## Zr2MoAu [P4/mmm, tetragonal]
PBEsol+DMFT results
largest screened d-shell local moment in the paramagnetic phase: 0.086 μ_B
largest instantaneous d-electron local moment: 1.702 μ_B
quasi-particle mass in units of the bare band mass: 1.036